First-principles data

non-crystalline La2O3, one He atom, lowest-energy interstitial site of one cell, centre 2.62 Å from the nearest pristine host atom, shortest contact with the host He···O 2.68 Å | r²SCAN on r²SCAN+rVV10 geometries (remark: not checked against measurements; a learned potential made the glass) | binding energy of the dissolved species in the host (free gas as zero, negative if bound): 0.22 eV
MoSi2 in I4/mmm, Nb on Si's site, rich limits set by the pure elements or spontaneous vacancies, ignoring other compounds | r2SCAN (remark: not checked against measurements; may not be converged with the cell's size) | defect formation energy of dissolved Nb, Mo-rich chemical potentials, bulk Nb reference: 1.77 eV | defect formation energy of dissolved Nb, Si-rich chemical potentials, bulk Nb reference: 2.48 eV
Ti3SiC2 in P63/mmc, interstitial Fe | RPBE on r²SCAN geometries (remark: not checked against measurements) | heat of solution of Fe from bulk iron: 0.91 eV
TiAl3 in I4/mmm, He trapped at a vacancy of Ti, He next to 12 Al, including the vacancy's formation, He taken from He gas, removed Ti referred to the pure element | r2SCAN (remark: not checked against measurements) | solution energy E_sol excluding zero-point energy: 3.70 eV | E_sol (with ZPE): 3.78 eV
amorphous GeO2, one NH3 molecule, at one cell's lowest site, centred 2.35 Å from the nearest atom of the undisturbed glass, closest contact N to Ge 2.09 Å | rev-vdW-DF2 on r²SCAN+rVV10 geometries (remark: not checked against measurements; a learned potential made the glass) | binding energy of the dissolved species in the host (free gas as zero, negative if bound): -1.13 eV
tungsten semicarbide in #162, interstitial Sb atom (Sb_i) | PBEsol on r²SCAN geometries (remark: not checked against measurements; a lower, disordered structure isn't counted) | heat of solution of Sb from bulk antimony: 8.22 eV
TiSi in Pnma, Ca on Si's site | PBEsol on r²SCAN geometries (remark: not checked against measurements) | heat of solution of calcium (references: bulk Ca and bulk Si): 5.04 eV
BSG (Si30B8O72, B:Si = 4:15), one He atom, lowest-energy interstitial site of one cell, centre 3.28 Å from the nearest pristine host atom, shortest contact with the host He···O 3.28 Å | r²SCAN on r²SCAN+rVV10 geometries (remark: not checked against measurements; the glass is a bond-switching model) | binding energy of the dissolved species in the host (free gas as zero, negative if bound): -0.01 eV
vanadium mononitride in #187, Zn on the N site (Zn_N), Δμi ≤ 0 and vacancy E_f ≥ 0 as the only bounds on the rich limits, no limits from other compounds | RPBE on r²SCAN geometries (remark: not checked against measurements; a structure wasn't relaxed in its final electronic state) | defect formation energy of dissolved Zn, V-rich chemical potentials, bulk Zn reference: 6.53 eV | defect formation energy of dissolved Zn, N-rich chemical potentials, bulk Zn reference: 8.47 eV
V2N in P-31m, interstitial F, most stable site, F next to 6 V and 8 N, F taken from HF with release of H2 | RPBE on rescaled r²SCAN geometries (remark: not checked against measurements) | solution energy E_sol excluding zero-point energy: 2.82 eV | E_sol incl. r2SCAN ZPE: 2.77 eV
interstitial Ag in a-SiOₓ with stoichiometry parameter x = 1.5, defect charge -1, EF at mid-gap, mean over cells (lowest-energy site in each) | r²SCAN+rVV10 on r²SCAN geometries (remark: not checked against measurements; the glass is a bond-switching model) | insertion energy relative to bulk Ag: 2.70 eV | incorporation energy relative to an isolated Ag atom: -0.47 eV
one extra Zn atom in a BPSG network with three B and two P to every 14 Si, q = 0, ensemble mean over amorphous models, lowest-energy site in each | DD-PBE0 on r²SCAN geometries (remark: not checked against measurements; the glass is a bond-switching model) | incorporation energy relative to an isolated Zn atom: -0.22 eV
trinickel silicide in #221, Pt on the Si site (PtSi) | optB86b-vdW on r²SCAN geometries (remark: not checked against measurements) | heat of solution of platinum (references: bulk Pt and bulk Si): 2.52 eV
Ru2Al3 in #139, W on the Ru site (WRu), Δμi ≤ 0 and vacancy E_f ≥ 0 as the only bounds on the rich limits, no limits from other compounds | PBEsol on r²SCAN geometries (remark: not checked against measurements) | defect formation energy of dissolved W, Ru-rich chemical potentials, bulk W reference: 2.33 eV | defect formation energy of dissolved W, Al-rich chemical potentials, bulk W reference: 0.65 eV
Mg_i in amorphous W50Si20N30, largest interstitial voids as initial sites, relaxed, arithmetic mean over sites | RPBE on r²SCAN geometries (remark: not checked against measurements; a learned potential made the glass; the glass settled further at some sites) | insertion energy relative to bulk Mg: -0.18 eV
TaSi2 in P6222, Be on Si's site, rich limits set by the pure elements or spontaneous vacancies, ignoring other compounds | PBEsol on r²SCAN geometries (remark: not checked against measurements) | defect formation energy of dissolved Be, Ta-rich chemical potentials, bulk Be reference: -0.23 eV | defect formation energy of dissolved Be, Si-rich chemical potentials, bulk Be reference: 0.65 eV